r2SCAN+SOC gives TiPSe (Immm) (remark: doubtful: it includes the strain energy of another functional's geometry) an E$_{f}$ of -1.06 eV/atom.
hybrid DFT (HSE06) gives $\mathrm{Mg_{Zn}}$ (site 1 of 2) in SrZn$_{3}$ (Pmmn) (8.33% Mg doping) an electronic density of states near the Fermi level (within about 0.4 eV) of 0.424 states/eV per atom.
DFT (r2SCAN) predicts that $\mathrm{Cl_{F}}$ (next to 1 V) in Cs$_{2}$VF$_{4}$ (I4/mmm) (1 in every 20 substituted) (remark: not the ground state) has a unit cell dimension a of 4.289 Å, a lattice parameter c of 15.09 Å, a d$_{avg}$ (doped site to nearest atom) of 2.464 Å and a relative change in volume per atom of 3.701 %.
HSE06+D3 gives Bi$_{5}$SbSe$_{2}$Te$_{7}$ (Cm) a calculated bandgap energy of 0.61 eV.
hybrid DFT (HSE06) gives YScGa$_{6}$Al$_{4}$N$_{12}$ (C2) (remark: doubtful: it includes the strain energy of another functional's geometry) an E$_{mix}$ (ref. YGa$_{3}$Al$_{2}$N$_{6}$ and ScGa$_{3}$Al$_{2}$N$_{6}$, both C222) of 2.188 meV per atom.
HISS predicts that Ba2CuZnO4 (P4/mmm) has an electronic density of states near the Fermi level (within about 0.4 eV) of 0.075 states/eV per atom.
hybrid DFT (HSE06) gives the pyrite-type GeN$_{2}$ (001) surface (Pa-3) (d$_{slab}$ = 9.4 Å) an ionization potential of 5.51 eV.
hybrid DFT (HSE06) gives a neutral Y-on-Pd antisite (3-fold site) in Y2Pd6P3 (P31m) (33-atom cell, from the pure elements) (remark: doubtful: it includes the strain energy of another functional's geometry) an E$_{form}$ of -0.05 eV.
DFT-PBEsol predicts that the La$_{3}$BiS$_{2}$ (11-20) surface (P-3m1) (d$_{slab}$ = 8.6 Å) has an electronic density of states near the Fermi level (within about 0.2 eV) of 0.618 states/eV per atom.
DFT (r2SCAN) gives the Pb$_{3}$CdS$_{2}$Se$_{2}$ (11-20) surface (R-3m) (d$_{slab}$ = 10.4 Å) an E$_{surf}$ of 0.37 J/m².
DFT (LDA) predicts that a vanadium-on-Hf substitution in Ba$_{2}$HfTe$_{4}$ (P2$_{1}$/m) (1 in every 4 substituted) has a cell spin magnetic moment of 1 Bohr magnetons and a largest atomic spin magnetic moment of 1.019 Bohr magnetons.
r2SCAN+rVV10 gives the CoGe (001) surface (Pnma) (d$_{slab}$ = 12.1 Å) an electronic density of states near the Fermi level (within about 0.2 eV) of 0.721 states/eV per atom.